Calculated properties

* NbRu2Fe in #123, neutral Ru vacancy defect (VRu), supercell size: 32 atoms: PBEsol density of states within about 0.4 eV of the Fermi energy 0.855 states/eV per atom, near-E_F spin polarization -29.67 %, total spin moment per cell 31.69 μB, maximum local spin moment 3.115 μB
* Ca2Pd6Ga in #12: r2SCAN+SOC density of states within about 0.4 eV of the Fermi energy 0.368 states/eV per atom
* Sc2LiAlGa in #26: WC density of states within about 0.4 eV of the Fermi energy 0.761 states/eV per atom
* NbWMo2Te8 in #6, As-on-Te substitution (AsTe) (site 7 of 8), on 1 of 32 sublattice sites: rVV10 density of states within about 0.4 eV of the Fermi energy 0.400 states/eV per atom
* La2PtAl in #160: rev-vdW-DF2 density of states within about 0.4 eV of the Fermi energy 0.754 states/eV per atom
* tetragonal Cu3AsS4, Mg-on-Cu substitution (MgCu) (site 1 of 2), on 1 of 15 sublattice sites: HSE06 density of states within about 0.4 eV of the Fermi energy 0.157 states/eV per atom
* CaCuSn in #157, neutral Ca vacancy defect (VCa), supercell size: 27 atoms: r2SCAN+SOC density of states within about 0.4 eV of the Fermi energy 0.451 states/eV per atom
* Ti2PdCu2Zn2 in #166, neutral Pd-on-Zn antisite (PdZn), supercell size: 28 atoms: r2SCAN+D3(BJ) density of states within about 0.4 eV of the Fermi energy 0.525 states/eV per atom, near-E_F spin polarization -0.02 %, total spin moment per cell 4.802 μB, maximum local spin moment 0.597 μB
* MgScPt in Pnma, neutral Sc-on-Mg antisite, 24-atom cell: r2SCAN-L density of states within about 0.4 eV of the Fermi energy 0.732 states/eV per atom
* NbWS2Te2 in #8: HSE06+D3(BJ) density of states within about 0.4 eV of the Fermi energy 0.422 states/eV per atom
* HfCo5 in F-43m, Rh substituting for Co (16-fold site), 1 in 20: PBEsol density of states within about 0.4 eV of the Fermi energy 1.342 states/eV per atom, near-E_F spin polarization -65.48 %, total spin moment per cell 25.9 μB, maximum local spin moment 1.668 μB
* LaCo2BP in #107, neutral B-on-P antisite (BP), supercell size: 25 atoms: PBEsol density of states within about 0.4 eV of the Fermi energy 0.609 states/eV per atom